Calculated properties

When N on O's site next to a vacancy of O in cubic Y2O3 [Ia-3] (charge -1) is calculated with r2SCAN (remark: such values missed their lab check, which had only other elements), the initial-state Y 3d BE shift vs. pristine bulk (one atom at 1.8 Å from the defect center, lower-valued of 2 distinct environments there) is -0.70 eV, the Y 3d BE shift vs. defect-free bulk in the initial-state approximation (single atom 1.8 Å from the defect centre, higher-valued of 2 environments at this distance) is -0.63 eV, the defect-induced change in the 3d binding energy of one yttrium atom 3.0 Å from the center of the defect (initial-state model, relative to the perfect crystal) is -0.29 eV, the defect-induced change in the 3d binding energy of one yttrium atom 3.1 Å from the center of the defect (initial-state model, relative to the perfect crystal) is -0.53 eV, the defect-induced change in the 3d binding energy of one yttrium atom 3.4 Å from the center of the defect (initial-state model, relative to the perfect crystal) is -0.16 eV and the defect-induced change in the 3d binding energy of one yttrium atom 3.5 Å from the center of the defect (initial-state model, relative to the perfect crystal) is -0.59 eV.